{"formula": "4H-SiC", "sg": "P63mc", "case": "interstitial Ru, 4H polytype, charge +1, spin 1/2, about Cs symmetry, nucleus: Ru with 6 Si at 2.14 to 2.63 Å and 6 C at 2.19 to 2.35 Å, part of the defect and with the most spin", "xc": "PBEsol on HSE06 geometries", "Voronoi atomic spin population ρ [electrons]": 0.391}
{"formula": "monoclinic HfO2", "sg": "P21/c", "case": "S on O's site next to Ta on Hf's site, charge 0, spin 1/2, on the O site with 3 Hf at a mean 2.08 Å, about C1 symmetry, nucleus: Ta with 6 O at 2.08 to 2.21 Å and 1 S at 2.32 Å, part of the defect and with the most spin", "xc": "DD-PBE0 on HSE06 geometries", "Voronoi atomic spin population ρ [electrons]": 0.657}
{"formula": "diamond cubic Si", "sg": "Fd-3m", "case": "Pt on Si's site next to S on Si's site, charge 0, spin 1, about C3v symmetry, nucleus: Si with 1 Pt at 2.32 Å and 3 Si at 2.34 to 2.36 Å, 2.32 Å from the atom with the most spin, mean of 3 alike", "xc": "HSE06", "remark": "the ground state is unsure; sensitive to the k-mesh", "Voronoi atomic spin population ρ [electrons]": 0.203, "s-orbital spin population in the atom's PAW sphere [electrons]": 0.016, "site-projected net spin of p character (PAW sphere) [electrons]": 0.057, "d contribution to the site's PAW-sphere spin magnetisation [electrons]": 0.006}
{"formula": "HZO", "sg": "Pc, No. 7", "case": "defect pair of W substituting for Hf and the H interstitial, polar orthorhombic phase, Hf and Zr in alternate (001) planes, charge -1, spin 1, about C1 symmetry, nucleus: Hf with 7 O at 2.04 to 2.28 Å, 3.34 Å from the atom with the most spin", "xc": "PBEsol on HSE06 geometries", "Voronoi atomic spin population ρ [electrons]": 0.014}
{"formula": "hafnium silicate", "sg": "I4_1/amd, No. 141", "case": "defect pair of a Si-on-Hf antisite defect and a missing Hf atom, charge 0, spin 1, about C1 symmetry, nucleus: Hf with 8 O at 1.98 to 2.38 Å, 3.98 Å from the atom with the most spin", "xc": "HSE06", "Voronoi atomic spin population ρ [electrons]": -0.008, "site-projected net spin of p character (PAW sphere) [electrons]": -0.001, "d contribution to the site's PAW-sphere spin magnetisation [electrons]": -0.007}
{"formula": "monoclinic ZrO2", "sg": "P21/c", "case": "La on Zr's site next to Ta on Zr's site, charge +1, spin 1/2, about C1 symmetry, nucleus: Zr with 7 O at 2.01 to 2.38 Å, 2.22 Å from the atom with the most spin", "xc": "HSE06", "remark": "a lower, rearranged state exists", "Voronoi atomic spin population ρ [electrons]": 0.000, "s-orbital spin population in the atom's PAW sphere [electrons]": -0.001, "site-projected net spin of p character (PAW sphere) [electrons]": 0.001, "d contribution to the site's PAW-sphere spin magnetisation [electrons]": -0.002}